Compound; Symmetry; System; Method; Remark; Result
trigonal Pd₆La₂B; P-3m1, No. 164; neutral Pd on the La site, periodic cell with 27 atoms; r²SCAN+SOC; -; average DOS within approximately ±0.4 eV of the Fermi level 0.315 states/eV per atom
orthorhombic Ta₃Sc₃Cd₂Mg; Fmm2, No. 42; -; DFT (PBEsol); doubtful: the average over energy may be far from the value at the Fermi level itself, and can even change the other way; average DOS within approximately ±0.4 eV of the Fermi level 0.680 states/eV per atom
monoclinic Pt₇Ti; C2/m, No. 12; Nb substitutional on Ti, site fraction 1/4; DFT (r2SCAN); -; average DOS within approximately ±0.4 eV of the Fermi level 0.791 states/eV per atom
B2 FeCo; -; Mo substitutional on Fe, site fraction 1/16; DFT (r2SCAN); -; "average DOS within approximately ±0.4 eV of the Fermi level 0.477 states/eV per atom; spin polarisation in the vicinity of the Fermi level -39.93 %; total spin magnetic moment of the cell 74.2 μB; highest spin magnetic moment among all atomic sites 3.099 μB"
monoclinic Ni₄MoTiSi₉; Cm, No. 8; Cu substitutional on Ni (site 4 of 4), site fraction 1/12; r²SCAN+rVV10; -; average DOS within approximately ±0.4 eV of the Fermi level 0.377 states/eV per atom
Zr3CrAl2C2; P3m1; neutral Zr vacancy (site 2 of 3), 32-atom cell; DFT (r2SCAN); -; "average DOS within approximately ±0.4 eV of the Fermi level 0.494 states/eV per atom; spin polarisation in the vicinity of the Fermi level 2.79 %; total spin magnetic moment of the cell 6.739 μB; highest spin magnetic moment among all atomic sites 2.179 μB"
A15 Nb3Ge; Pm-3n; Rh substituting for Ge, 1 in 8; r²SCAN+SOC; -; average DOS within approximately ±0.4 eV of the Fermi level 0.932 states/eV per atom
tetragonal ZnPt₂MgBa; I-4m2, No. 119; neutral Zn vacancy, periodic cell with 25 atoms; DFT (PBEsol); -; average DOS within approximately ±0.4 eV of the Fermi level 0.349 states/eV per atom
cubic InNiCoHf; F-43m, No. 216; -; r²SCAN+rVV10; -; "average DOS within approximately ±0.4 eV of the Fermi level 0.299 states/eV per atom; spin polarisation in the vicinity of the Fermi level 18.49 %; highest spin magnetic moment among all atomic sites 1.552 μB"
cubic AlCr₄V; F-43m, No. 216; Mn substitutional on Cr, site fraction 1/16; DFT (PBEsol); -; average DOS within approximately ±0.4 eV of the Fermi level 0.614 states/eV per atom
cubic Os₄YLa; F-43m, No. 216; neutral Y vacancy, periodic cell with 48 atoms; DFT (PBEsol); -; average DOS within approximately ±0.4 eV of the Fermi level 1.181 states/eV per atom
tetragonal AuRhMg₂; P4/mmm, No. 123; neutral Rh vacancy, periodic cell with 32 atoms; hybrid DFT (HSE06); -; average DOS within approximately ±0.4 eV of the Fermi level 0.241 states/eV per atom